DFT results

Calculations on Mg4Pd2Zn3 (space group P-3m1) with r2SCAN meta-GGA yield a R(450 nm) of 74 %, a R(550 nm) of 69 %, a R(633 nm) of 62 % and a R(650 nm) of 60 %.

With r2SCAN meta-GGA, we obtain for Sm6Co2In (space group Immm) (remark: metallic, and in good metals electrons carry most of the heat) a Pugh's ductility index (B/G) of 2.23, a longitudinal sound velocity v<sub>L</sub> of 3.12 km s⁻¹, a transverse elastic wave velocity v<sub>t</sub> of 1.65 km s⁻¹, a mean sound velocity v<sub>m</sub> of 1.85 km s⁻¹, a Debye temperature T<sub>D</sub> of 184 K and a minimum phonon thermal conductivity of 0.40 W m⁻¹ K⁻¹.

Calculations on A-site-ordered perovskite SmCu3Fe4O12 with r2SCAN+U yield a conduction-band effective mass of 14.00 m_0.

Calculations on CaSn<sub>2</sub>Br<sub>6</sub> (space group C2/m) with r2SCAN+rVV10 yield a band-gap shift per unit pressure of -103 meV/GPa, a computed volume deformation potential of the band gap a<sub>V</sub> of 1.94 eV, a computed direct band gap deformation potential ∂E<sub>g</sub>,dir/∂ln V of 2.50 eV and a hydrostatic bulk modulus of 18.8 GPa.

Calculations on C<sub>5</sub>H<sub>6</sub>FN<sub>3</sub>O<sub>3</sub> (space group P2<sub>1</sub>/m) with r2SCAN+rVV10 yield a distance to the convex hull of 162 meV per atom, an E<sub>coh</sub> of 4.83 eV per atom and a density of 1.75 g/cm^3.

Calculations on V3Fe2Ga2 (space group R-3m) with r2SCAN meta-GGA yield a mean Bader atomic volume of vanadium of 11.3 Å3, a mean Bader atomic volume of iron of 13.7 Å3 and a mean Bader atomic volume of gallium of 14.5 Å3.

With r2SCAN meta-GGA, we obtain for Pd<sub>5</sub>S<sub>2</sub> (space group C2/c) a small-sphere absorption in water over the 400–700 nm range of 20 μm²/μm³ and a small-sphere absorption in water over the 700–1350 nm range of 6.2 μm²/μm³.

With HSE06 hybrid DFT, we obtain for K<sub>2</sub>SrHgCl<sub>6</sub> (space group R3) a computed bandgap of 4.27 eV.

Calculations on PbOsBr<sub>6</sub> (space group C2/c) with r2SCAN+rVV10 yield a closest Os–Br contact distance of 2.45 Å and a closest Pb–Br contact distance of 3.09 Å.

With r2SCAN meta-GGA, we obtain for BaCa<sub>2</sub>Ag<sub>2</sub> (space group P2<sub>1</sub>/m) (remark: metallic, and in good metals electrons carry most of the heat) a Pugh's ductility index (B/G) of 2.98, a longitudinal sound velocity v<sub>L</sub> of 2.96 km s⁻¹, a transverse elastic wave velocity v<sub>t</sub> of 1.42 km s⁻¹, a mean sound velocity v<sub>m</sub> of 1.60 km s⁻¹, a Debye temperature T<sub>D</sub> of 147 K and a minimum phonon thermal conductivity of 0.31 W m⁻¹ K⁻¹.

With r2SCAN+rVV10, we obtain for KSrInAs<sub>2</sub> (space group C2/m) an electric field gradient V<sub>zz</sub> at K of -2.29 ×10²¹ V/m², a (V<sub>xx</sub> − V<sub>yy</sub>)/V<sub>zz</sub> at the K site of 0.77, a K quadrupolar coupling constant C<sub>Q</sub> (absolute value) of 3.33 MHz, a highest ν<sub>NQR</sub>(K) of 1.83 MHz, an electric field gradient V<sub>zz</sub> at Sr of 6.84 ×10²¹ V/m² and a (V<sub>xx</sub> − V<sub>yy</sub>)/V<sub>zz</sub> at the Sr site of 0.04.

With r2SCAN+rVV10, we obtain for Na2TlBr5 (space group Cmcm) a conduction-band density-of-states effective mass of 0.46 m_0, an effective density of states in the conduction band at 300 K of 7.7e+18 cm⁻³, an energy separation to the next conduction band of 0.60 eV, a hole effective mass m<sub>h</sub>* of 0.76 m_0, a density-of-states mass m<sub>d</sub>* for holes of 3.1 m_0 and a valence-band effective DOS at 300 K of 1.3e+20 cm⁻³.

With r2SCAN meta-GGA, we obtain for Ca<sub>2</sub>NiCu<sub>3</sub>Sn<sub>4</sub> (space group P-4m2) an optical dielectric constant (real part, 633 nm) of -7.1 and an imaginary relative permittivity (2nk) at 633 nm of 9.7.

With r2SCAN meta-GGA, we obtain for Rb3TcN3 (space group P21/c) a conduction-band effective mass of 3.30 m_0.

Calculations on Fr<sub>2</sub>PtF<sub>6</sub> (space group P-3m1) with r2SCAN meta-GGA yield an in-plane (ab) electron effective mass of 5.8 m_0 and an effective mass of electrons along the crystallographic c axis of 10 m_0.

With r2SCAN+rVV10, we obtain for C<sub>20</sub>H<sub>11</sub>NO<sub>2</sub> (space group C2/c) a per-atom electron population of the occupied N(2p) states of 3.3 and a centroid of the occupied N 2p PDOS (E<sub>VBM</sub> = 0) of -6.81 eV.